an extra N atom in amorphous Ta50C25N25, in one cell, at the highest saddle of the easiest endless path, with nearby atoms Ta 2.01, C 2.06, Ta 2.09, Ta 2.13 Å away, without zero-point energy / PBEsol on rescaled r²SCAN geometries (remark: not checked against measurements; exchange with the host's own atoms wasn't searched, and may be easier; for H in metallic glasses such barriers are mostly above the measured ones; a learned potential made the glass) / activation energy of permeation (per atom, from N2 gas): 1.16 eV
amorphous GeS2, one HCl molecule, at one cell's bottleneck, centred 2.34 Å from the nearest atom of the undisturbed glass, closest contact H to S 2.69 Å / r²SCAN+rVV10 (remark: a learned potential made the glass; for the intact gas, which may also react with the glass; the top is approximate, as no saddle converged) / length of the hop over the barrier: 3.5 Å / largest net move of an atom of the glass in the hop over the barrier: 1.3 Å / barrier of that single hop from its shallower side (at coarser settings): 0.37 eV / barrier of that single hop from its deeper side (at coarser settings): 0.38 eV